Zn0.67Mg0.33O (wurtzite), Ti content 4.17% of cation sites, compensating cation vacancies 4.17% of cation sites, zero pressure, one Zn28Mg16Ti2O48 SQS; r²SCAN+rVV10; Q_Bader(Zn), mean: 1.28 e; Q_Bader(Mg), mean: 1.74 e; Q_Bader(Ti), mean: 2.27 e; Q_Bader(O), mean: -1.42 e